Computed values

crystal & space group & theory & calculated band-gap energy [eV] \\
\hline
double perovskite Sr₂MgUO₆ & - & HSE06 & 4.0 \\
triclinic sodium orthoplumbate & P-1 & HSE06 & 2.8 \\
monoclinic NaCrO(AsO₄) & C2/c & r²SCAN & 0.0 \\
hexagonal Nb₃Ge₂ & P6₃/mcm & r²SCAN & 0.0 \\